Task: estimate the r²SCAN result for Cs2MnCl6 [Fm-3m].
Answer: largest spin moment on one atom 3.010 μB

Task: estimate the vdW-DF2 result for CuHgF5 [C2/m] (remark: doubtful: the run may have ended in a false, metastable or unconverged electronic or spin state).
Answer: largest spin moment on one atom 0.002 μB

Task: estimate the r²SCAN result for the (001) surface of ErAgTe2 [P-421m] (9.4 Å film) (remark: doubtful: the cell isn't fully relaxed).
Answer: largest spin moment on one atom 2.899 μB

Task: estimate the r²SCAN result for CaCoC2O6 [R-3].
Answer: largest spin moment on one atom 2.669 μB

Task: estimate the mBJ result for LiNiSO4F [P-1].
Answer: largest spin moment on one atom 1.853 μB

Task: estimate the BEEF-vdW result for an Ag-for-Cu substitution (Ag_Cu) in CoCuF6 [C2/m] (1/4 substitution) (remark: doubtful).
Answer: largest spin moment on one atom 2.932 μB

Task: estimate the HSE result for an Y-for-Pd substitution (Y_Pd) in L12 FePd3 [Pm-3m] (1/24 substitution).
Answer: largest spin moment on one atom 3.860 μB

Task: estimate the HLE16 result for Sc2TiVO6 [R3] (remark: not the ground state).
Answer: largest spin moment on one atom 2.654 μB

Task: estimate the r2SCAN+rVV10 result for a (010)-oriented V2Ti2O7 surface [P-1] (10.0 Å thin film).
Answer: largest spin moment on one atom 1.582 μB

Q: What does LDA give for Sc2MnTeO8 [Cmmm]?
A: The largest spin moment on one atom is 2.675 μB.

Q: What does TASK give for AgCoF4 [Cmmm] (remark: not the ground state)?
A: The largest spin moment on one atom is 3.244 μB.

Q: What does HLE16 give for LiFeSi2O6 [C2/c] (remark: not the ground state)?
A: The largest spin moment on one atom is 4.048 μB.

Task: estimate the DD-r2SCANH result for Ca substituting for Na in CsNaPH [P3m1] (1 in 9) (remark: doubtful: the result may have an error that comes from the set-up or the analysis).
Answer: largest spin moment on one atom 0.058 μB

Q: What does HSE give for a Co-for-Mn substitution (Co_Mn) in L12 MnPt3 (1/8 substitution)?
A: The largest spin moment on one atom is 4.302 μB.

Q: What does MS0 give for a Cd-for-In substitution (Cd_In) in ordered In0.2Al0.8P0.4As0.6 [I-4m2] (1/5 substitution)?
A: The largest spin moment on one atom is 0.063 μB.

Task: estimate the MS0 result for MgLa3Ce3Sn [P-4m2].
Answer: largest spin moment on one atom 1.196 μB